Al(N(CH3)2)(acac) adsorbed on Al/Cu-terminated θ-CuAl2(101), acac: acetylacetonate / rev-vdW-DF2 / minimum bond length from adsorbed-species aluminum to surface copper: 2.37 angstrom / nearest-neighbor distance from adsorbate Al to surface Al: 2.81 angstrom / minimum bond length from adsorbed-species carbon to surface aluminum: 2.10 angstrom / minimum bond length from adsorbed-species oxygen to surface aluminum: 1.91 angstrom / minimum bond length from adsorbed-species nitrogen to surface aluminum: 2.02 angstrom / longest C–C bond in the adsorbed species: 1.53 angstrom
AlEt3 adsorbed on bare AlN(10-10), coverage 1.08 per nm², intact / ωB97M-V//r²SCAN+rVV10 (remark: not checked against measurements; partly dissociated, with a bond stretched by over 18%; counts from the monomer, though the vapour can be largely dimers; at best metastable, as a reacted form is lower in r2SCAN+rVV10) / E_ads (negative for stable adsorption): -3.67 eV
gaseous Rh(EtCp)(cod), name: (1,5-cyclooctadiene)(ethylcyclopentadienyl)rhodium / G0W0@ωB97X-D3(BJ)//ωB97X-D3(BJ) (remark: not checked against measurements) / negative of the energy of occupied level 13 relative to vacuum, counted from the highest, degenerate levels grouped: 13.6 eV / negative of the energy of occupied level 14 relative to vacuum, counted from the highest, degenerate levels grouped: 13.8 eV / negative of the energy of occupied level 15 relative to vacuum, counted from the highest, degenerate levels grouped: 14.1 eV / negative of the energy of occupied level 16 relative to vacuum, counted from the highest, degenerate levels grouped: 14.4 eV / negative of the energy of occupied level 17 relative to vacuum, counted from the highest, degenerate levels grouped: 14.9 eV / negative of the energy of occupied level 18 relative to vacuum, counted from the highest, degenerate levels grouped: 15.3 eV
Rh-substituted TiSi(210) (one Si replaced in the terminating Si/Ti plane), axes labelled so that b < c < a / r²SCAN+rVV10 on rescaled rev-vdW-DF2 geometries (remark: the same calculation in rev-vdW-DF2 missed its lab check on pure metals) / reaction energy ΔE for host + Rh(s) → Rh-substituted host + Si(s): 1.25 eV / segregation energy relative to the equivalent site 5.0 Å below the surface (negative if this site is favored): 0.27 eV
bare rutile SnO2(110) slab, etch step *SnBr + HBr(g) → *SnBr-Br + H (on 1 O) (HBr splitting its H-Br bond; once the site has reacted with 1 HBr), simulation box with 1.29 nm² in-plane area / r²SCAN+rVV10 (remark: sensitive to the slab's thickness) / E_HOMO (slab, before reaction, vs. vacuum): -7.74 eV / lowest unoccupied level of the slab relative to the vacuum level before reaction: -6.35 eV
OH on the bare silver (111) surface, non-dissociative adsorption, θ = 0.87 nm⁻² / rev-vdW-DF2 (remark: the same calculation in r2SCAN+rVV10 missed its lab check) / E_ads (negative for stable adsorption): -2.68 eV
reaction ZrCp2Cl2* + AlI2* → ZrCp2Cl* + AlClI2* on Al-terminated D023-ZrAl3(110) / RPBE//rev-vdW-DF2 (remark: a lower minimum lies just before the saddle) / reaction barrier referenced to the separately adsorbed reactants: 0.49 eV
a-InGaO (In:Ga = 2:1), O atom (bonded to 3 In and 1 Ga; 3.21 Å from the defect) at an O vacancy (charge 0; the missing O was bonded to 2 In and 2 Ga; nearest metals In at 1.7 Å, Ga at 1.7 Å, In at 2.1 Å, Ga at 2.9 Å and Ga at 3.6 Å) / HSE06 on r²SCAN geometries (remark: such values missed their lab check; a learned potential made the glass; includes a lasting rearrangement of the glass) / ¹⁷O quadrupolar coupling constant C_Q: 3.01 MHz
wurtzite Al0.67Sc0.33N(0001) thin-film capacitor with its top and bottom Mo(110) electrodes shorted together, 8 cation planes thick, ordered alloy with zigzag chains of the rarer cation, bcc Mo strained to fit the film, abrupt single-domain model, polarized from bottom to top, with one N vacancy in the layer of cation plane 3 from the bottom, one per 83 Å², neutral cell / r²SCAN+rVV10 (remark: not checked against measurements) / uncorrected vacancy formation energy referenced to N2 at 0 K: 4.70 eV / number of electrons accepted from the defect by the atoms of the bottom electrode itself, from Bader charge analysis: 0.28 / defect-induced change in total Bader electron population of the top electrode's host atoms: 0.02
CH2CCHCCH on the Sc/Si-terminated ScSi(010) surface (c < a < b setting) / r²SCAN+rVV10//rev-vdW-DF2 (remark: the same calculation in rev-vdW-DF2 missed its lab check on binding energies) / adsorption free energy in the harmonic approximation at 200 °C and 10 Pa: -2.34 eV / adsorption free energy in the harmonic approximation at 300 °C and 10 Pa: -2.03 eV / adsorption free energy in the harmonic approximation at 400 °C and 10 Pa: -1.72 eV
α-cristobalite SiO2(101) with 4.9 single silanols per nm², band of the symmetric Hf-O stretch of O bonded to C and Hf (one mode per cell) at the reacting site after the step O-Hf(OMe)3* → O-HfH(OMe)2* + H2C=O (earlier: Hf(OMe)4 monomer binds at O-H and loses OMe as MeOH), 1.6 nm² cell / r²SCAN+rVV10 (remark: not checked against measurements; the product may have lower forms; less sure, as it couples to atoms that were held) / infrared intensity I⊥ (per cell, field perpendicular to the surface plane): 8.2 km/mol
hydroxylated wurtzite ZnO(0001) surface with 5.6 OH per nm² in bridge sites, surface Zn atom (bonded to 4 O; 1.3 Å below the adsorbate-free surface's top heavy atom) beside the adsorbed product of the step OH* + H2O2 → OOH* + H2O, adsorption density 0.92 nm⁻² / PBEsol ΔSCF on r²SCAN+rVV10 geometries (remark: the slab has an unscreened polarization field; the slab's own field lowers the top's lines by roughly 0.2 eV against the substrate's; its calibration, in a metal, may not carry over; the product may have lower forms) / Zn 2p3/2 core ionization energy (relative to the vacuum level of the surface with no adsorbate, calibrated using one experimental peak): 1024.69 eV
gaseous Zn(O2CH)2, name: bis(formato)zinc / binary-encounter-Bethe (BEB) theory on G0W0 levels//ωB97X-D3(BJ) (remark: this method missed its lab check) / maximum total electron-impact ionization cross section: 12.2 Å²
clean monoclinic HfO2(001) slab, surface Hf atom (bonded to 5 O, and to N of the adsorbate; 0.8 Å below the adsorbate-free surface's top heavy atom) beside intact adsorbed N2H4, adsorption density 0.95 nm⁻² / HSE06 ΔSCF on r²SCAN+rVV10 geometries (remark: its lab check passed, but had no case like this; the surface is metastable, as it has a lower form; its calibration, in a metal, may not carry over; less sure for a transition metal in a compound) / Hf 4f7/2 core ionization energy (relative to the vacuum level of the surface with no adsorbate, calibrated using one experimental peak): 22.27 eV
Mo(C6H6)2* → Mo(C6H6)* + C6H6* on Mo(321) / harmonic transition-state theory on optB88-vdW//rev-vdW-DF2 (remark: the same calculation in rev-vdW-DF2 missed its lab check on barriers; an adsorbate's ring lies on the surface, and has nearly left its metal; close to its periodic image, so may depend on the cell's size; the barrier may be too low, as DFT didn't follow the whole path; DFT didn't follow the whole path; an earlier saddle may be higher) / log10 of the rate constant of the forward reaction in s⁻¹ at 200 °C: 11.0 / log10 of the rate constant of the forward reaction in s⁻¹ at 300 °C: 11.3 / log10 of the rate constant of the forward reaction in s⁻¹ at 400 °C: 11.5 / log10 of the site-normalized backward rate constant in s⁻¹ at unit coverages, 300 °C: 5.8
SiClF3* on Si-terminated tetragonal WSi2(112) with F* preadsorbed at 9.6 nm⁻², slab area 1.24 × 10⁻¹⁴ cm² per cell / r²SCAN+rVV10//rev-vdW-DF2 (remark: the same calculation in rev-vdW-DF2 missed its lab check on clean surfaces; the surface itself rearranges; may include a further rebuilding of the surface) / adsorption energy (negative values indicate binding): -0.42 eV / ΔE_ads relative to the clean surface (positive = weaker adsorption): -0.11 eV